Computed values

Calculations on the initial uptake of tetrakis(tert-butoxo)hafnium with no inhibitor on clean ruthenium (0001) versus OH-terminated amorphous HfO₂ (6.7 OH/nm²) (precursor at 10 Pa) with transition-state theory on rev-vdW-DF2//r2SCAN+rVV10 (no better than guessing on published processes) (remark: this method missed its lab check on sticking probabilities; first steps on ideal surfaces, not a film's selectivity; one patch of a glass that a learned potential made; this approach missed its lab check on selectivity; uptake on Ru(0001) may be too high) yield an orders of magnitude by which uptake on Ru(0001) is faster than on HfO₂ at 150 °C of 0.0, an orders of magnitude by which uptake on Ru(0001) is faster than on HfO₂ at 250 °C of 0.0 and an orders of magnitude by which uptake on Ru(0001) is faster than on HfO₂ at 350 °C of 0.3.